Crystal	Space group	Case	Functional	Volume [Å³ per atom]
FeSi-type RuSi	P2_13, no. 198	-	PBEsol	13
Li5TaO5	C2/m, no. 12	uniaxially strained by -1.6% along [100]	PET-MAD-S 1.6 (machine-learned potential)	10
Cd5HgS3Se3	Cm, no. 8	under biaxial strain of +2% in the (001) plane	MACE-MPA-0 (machine-learned potential)	29
SrGa2Al2	Imm2, no. 44	-	PBE	22